Simulation summary

NaNiF₃ (space group Pm3̄m, cubic) by PBEsol -> largest single-site spin moment (m_max) 1.518 Bohr magnetons [experiment: NaNiF3 (perovskite, Pnma): ordered moment = 2.2 μB (for Ni, neutron diffraction)]
SrLaFeSnO₆ (space group Pc, monoclinic) by CAM-B3LYP (remark: not the ground state) -> largest single-site spin moment (m_max) 4.187 Bohr magnetons
Ba2UCrO6 (space group P4/mmm), P4/mmm order with 33% unlike pairs by PBEsol+SOC -> largest single-site spin moment (m_max) 2.712 Bohr magnetons, highest atom-resolved orbital moment m_L in absolute value 0.885 Bohr magnetons, relative energy E_rel (reference: Fm3̄m ordering) 82.08 meV atom⁻¹
NaFeH₃ (space group P6₃/mmc, hexagonal), up-down-up-down spin configuration by r2SCAN (remark: doubtful: the result may have an error that comes from the set-up or the analysis) -> largest single-site spin moment (m_max) 0.018 Bohr magnetons
SrVF₆ (space group R3̄m, rhombohedral), AFM, alternating (101̄1) planes by r2SCAN -> largest single-site spin moment (m_max) 0.961 Bohr magnetons
Rb₂NaCrI₆ (space group P3̄m1, trigonal) by PBEsol -> largest single-site spin moment (m_max) 2.987 Bohr magnetons
InGaCrAlO₆ (space group R3, rhombohedral), spin-parallel state by PBEsol -> largest single-site spin moment (m_max) 2.327 Bohr magnetons
CdFeC₂O₆ (space group R3̄, rhombohedral), AFM, alternating (0001) planes by PBEsol -> largest single-site spin moment (m_max) 3.483 Bohr magnetons